Computed values

crystal  system  theory  remark  high-frequency relative permittivity ε_∞ perpendicular to c  electronic dielectric constant along [0001]
wurtzite Al0.67Sc0.33N doped with 16.7% La on the cation sites  (0001) film, +1% biaxial strain, one Al24Sc16La8N48 SQS  r2SCAN+rVV10  this method missed its lab check  5.84  5.97
wurtzite AlN with Ca on 8.33% of the cation sites and Si on 8.33% of the cation sites  (0001) film at +1% biaxial strain, one quasi-random Al40Ca4Si4N48 cell  DFT (r2SCAN)  the same calculation in r2SCAN+rVV10 missed its lab check  4.36  4.51
Be and Si co-doped wurtzite GaN (8.33% and 8.33% of cation sites, respectively)  unstressed, disorder represented by a single Ga40Be4Si4N48 quasirandom cell  r2SCAN+rVV10  this method missed its lab check  5.22  5.40
Zn and Si co-doped wurtzite AlN (8.33% and 8.33% of cation sites, respectively)  (0001) film, -1% biaxial strain, one Al40Zn4Si4N48 SQS  DFT (PBEsol)  the same calculation in r2SCAN+rVV10 missed its lab check  4.67  4.96
Zn and Ta co-doped wurtzite GaN (16.7% and 8.33% of cation sites, respectively)  unstressed, disorder represented by a single Ga36Zn8Ta4N48 quasirandom cell  DFT (LDA)  the same calculation in r2SCAN+rVV10 missed its lab check  6.21  6.45
wurtzite Al0.83Sc0.17N with Gd on 12.5% of the cation sites  stress-free, one quasi-random Al34Sc8Gd6N48 cell  DFT (LDA)  the same calculation in r2SCAN+rVV10 missed its lab check  5.46  5.69
wurtzite GaN doped with 41.7% Sc on the cation sites  (0001) film, +3% biaxial strain, one Ga28Sc20N48 SQS  DFT (r2SCAN)  the same calculation in r2SCAN+rVV10 missed its lab check  5.98  6.17
wurtzite GaN doped with 33.3% In on the cation sites  unstressed, disorder represented by a single Ga32In16N48 quasirandom cell  r2SCAN+rVV10  this method missed its lab check  6.14  6.34
wurtzite Ga0.75Sc0.25N doped with 2.08% Y on the cation sites  unstressed, disorder represented by a single Ga35Sc12YN48 quasirandom cell  r2SCAN+rVV10  this method missed its lab check  5.72  5.86
wurtzite AlN doped with 8.33% Lu on the cation sites  (0001) film, -3% biaxial strain, one Al44Lu4N48 SQS  DFT (r2SCAN)  the same calculation in r2SCAN+rVV10 missed its lab check  4.36  4.60
wurtzite Zn0.67Mg0.33O with 8.33% Li on the cation sublattice compensated by V_O on 4.17% of O sites  unstressed, disorder represented by a single Zn28Mg16Li4O46 quasirandom cell  DFT (LDA)  the same calculation in r2SCAN+rVV10 missed its lab check  3.83  3.92
wurtzite AlN doped with 8.33% Sc on the cation sites  (0001) film, +1% biaxial strain, one Al44Sc4N48 SQS  DFT (PBEsol)  the same calculation in r2SCAN+rVV10 missed its lab check  4.79  5.03
wurtzite AlN with Gd on 16.7% of the cation sites  (0001) film at +1% biaxial strain, one quasi-random Al40Gd8N48 cell  DFT (PBEsol)  the same calculation in r2SCAN+rVV10 missed its lab check  5.30  5.44
wurtzite AlN with Ca on 33.3% of the cation sites and V on 16.7% of the cation sites  stress-free, one quasi-random Al24Ca16V8N48 cell  DFT (r2SCAN)  the same calculation in r2SCAN+rVV10 missed its lab check  5.79  5.85
wurtzite AlN with Mg on 16.7% of the cation sites and Si on 16.7% of the cation sites  (0001) film at -2% biaxial strain, one quasi-random Al32Mg8Si8N48 cell  DFT (LDA)  the same calculation in r2SCAN+rVV10 missed its lab check  4.47  4.74
wurtzite GaN doped with 8.33% La on the cation sites  (0001) film, 0% biaxial strain, one Ga44La4N48 SQS  DFT (PBEsol)  the same calculation in r2SCAN+rVV10 missed its lab check  6.36  6.51
wurtzite-phase AlN in which 2.08% of the anions are replaced by carbon and 2.08% by oxygen  supercell of Al48CN46O, σ_ij = 0 for all components  DFT (LDA)  the same calculation in r2SCAN+rVV10 missed its lab check  4.46  4.70
Ca and Ti co-doped wurtzite AlN (16.7% and 16.7% of cation sites, respectively)  unstressed, disorder represented by a single Al32Ca8Ti8N48 quasirandom cell  DFT (LDA)  the same calculation in r2SCAN+rVV10 missed its lab check  5.62  5.86
wurtzite Al0.75Sc0.25N with Y on 12.5% of the cation sites  stress-free, one quasi-random Al30Sc12Y6N48 cell  DFT (PBEsol)  the same calculation in r2SCAN+rVV10 missed its lab check  5.59  5.88
wurtzite AlN doped with 83.3% Ga on the cation sites  unstressed, disorder represented by a single Ga40Al8N48 quasirandom cell  DFT (PBEsol)  the same calculation in r2SCAN+rVV10 missed its lab check  5.57  5.76
wurtzite Al0.75Sc0.25N with Mg on 8.33% of the cation sites and Ti on 8.33% of the cation sites  stress-free, one quasi-random Al28Sc12Ti4Mg4N48 cell  r2SCAN+rVV10  this method missed its lab check  5.15  5.48
wurtzite Al0.75Sc0.25N with 6.25% Zn on the cation sublattice compensated by V_N on 2.08% of N sites  unstressed, disorder represented by a single Al33Sc12Zn3N47 quasirandom cell  DFT (r2SCAN)  the same calculation in r2SCAN+rVV10 missed its lab check  4.89  5.13
wurtzite Al0.67Sc0.33N with Zn on 8.33% of the cation sites and Hf on 8.33% of the cation sites  stress-free, one quasi-random Al24Sc16Hf4Zn4N48 cell  r2SCAN+rVV10  this method missed its lab check  5.37  5.71
Mg and Ta co-doped wurtzite AlN (25% and 12.5% of cation sites, respectively)  (0001) film, +1% biaxial strain, one Al30Mg12Ta6N48 SQS  DFT (LDA)  the same calculation in r2SCAN+rVV10 missed its lab check  5.14  5.60
wurtzite Al0.75Sc0.25N co-doped with Hf on 2.08% of cation sites and C on 2.08% of anion sites  unstressed, disorder represented by a single Al35Sc12HfCN47 quasirandom cell  DFT (LDA)  the same calculation in r2SCAN+rVV10 missed its lab check  5.27  5.62
wurtzite AlN doped with 33.3% Yb on the cation sites  unstressed, disorder represented by a single Al32Yb16N48 quasirandom cell  r2SCAN+rVV10  this method missed its lab check  5.01  5.16
wurtzite-type Al0.75Sc0.25N containing O at 6.25% of anion sites and charge-balancing cation vacancies at 2.08% of cation sites  unstressed, disorder represented by a single Al35Sc12N45O3 quasirandom cell  DFT (PBEsol)  the same calculation in r2SCAN+rVV10 missed its lab check  5.05  5.26
wz-AlN  (0001) layer biaxially strained by +1%  DFT (r2SCAN)  the same calculation in r2SCAN+rVV10 missed its lab check  4.20  4.37
wurtzite GaN co-doped with Zn on 8.33% of cation sites and O on 8.33% of anion sites  unstressed, disorder represented by a single Ga44Zn4N44O4 quasirandom cell  DFT (LDA)  the same calculation in r2SCAN+rVV10 missed its lab check  5.60  5.78
wurtzite AlN with Zr on 6.25% of the cation sites and compensating vacancies on 2.08% of the cation sites  (0001) film at 0% biaxial strain, one quasi-random Al44Zr3N48 cell  r2SCAN+rVV10  this method missed its lab check  4.45  4.67
Mg and Si co-doped wurtzite GaN (8.33% and 8.33% of cation sites, respectively)  unstressed, disorder represented by a single Ga40Mg4Si4N48 quasirandom cell  DFT (LDA)  the same calculation in r2SCAN+rVV10 missed its lab check  5.49  5.67
wurtzite GaN doped with 25% In on the cation sites  unstressed, disorder represented by a single Ga36In12N48 quasirandom cell  r2SCAN+rVV10  this method missed its lab check  5.92  6.11